First-principles data

In2SbAs [I-42d]
functional: DFT-LDA
volume: 30.0 Å³ per atom

Ge2BiInSe5 [Cm]
functional: r2SCAN meta-GGA
volume: 26.9 Å³ per atom

ordered ZnS0.8Se0.2 [I-4]
functional: PET-OMAD-S (machine-learned potential)
volume: 19.8 Å³ per atom

TiNi5 intermetallic [Cmmm]
functional: SevenNet-l3i5 (machine-learned potential)
volume: 11.4 Å³ per atom

Ca2N2F [C2/c], -2% biaxial strain in the (001) plane
functional: HSE06 hybrid DFT
volume: 14.4 Å³ per atom

RbCdIrI4Cl2 [C2]
functional: r2SCAN+D3(BJ)-ATM+SOC
volume: 36.7 Å³ per atom

NbRh2Al [P4/mmm]
functional: r2SCAN meta-GGA
volume: 14.4 Å³ per atom

Zn4SiGeO8 [F-43m]
functional: r2SCAN meta-GGA
volume: 10.0 Å³ per atom

Mg4PtZnGe2 [P-6m2]
functional: PET-OMat-S (machine-learned potential)
volume: 18.7 Å³ per atom

AgSO4 [P-1]
functional: DFT (PBEsol)
volume: 14.0 Å³ per atom

AlBAs2 [P-4m2]
functional: PET-OMAD-S (machine-learned potential)
volume: 17.9 Å³ per atom

NaLa2TaO6 (sodium lanthanum tantalum oxide) [P2_1/c]
functional: r2SCAN+SOC
volume: 13.9 Å³ per atom

Sb2S2Te [R-3m], (0001) in-plane biaxial strain of +0.75%
functional: rev-vdW-DF2
volume: 27.0 Å³ per atom

YIrAl intermetallic [P-62m]
functional: HSE06 hybrid DFT
volume: 19.0 Å³ per atom

chalcopyrite CuBS2
functional: WC
volume: 13.9 Å³ per atom

GaAl4N2As3 [I-4m2]
functional: r2SCAN meta-GGA
volume: 16.8 Å³ per atom

Cd3HgZn2Te3Se3 [Cm]
functional: Stillinger-Weber (force field)
volume: 28.9 Å³ per atom

ZrMoS4 (zirconium molybdenum sulfide) [Pm], (001) in-plane biaxial strain of -1.5%
functional: HSE06+D3(BJ)
volume: 18.0 Å³ per atom

GaBr2I [P6_3/mmc], (11-20) in-plane biaxial strain of -1%
functional: PET-OMat-S (machine-learned potential)
volume: 42.7 Å³ per atom

GaAlAsN [P3m1]
functional: r2SCAN meta-GGA
volume: 16.4 Å³ per atom

Ba2TiSnS6 (barium titanium tin sulfide) [Fm-3m]
functional: mBEEF
volume: 24.1 Å³ per atom

ZnPbSn2P3Sb [P1], (100) in-plane biaxial strain of +1%
functional: PET-OMAD-S (machine-learned potential)
volume: 26.7 Å³ per atom

Pb3SnSSe3 [Cm]
functional: r2SCAN meta-GGA
volume: 28.4 Å³ per atom

ordered WTe0.25Se1.75 [Cm]
functional: r2SCAN+rVV10
volume: 21.3 Å³ per atom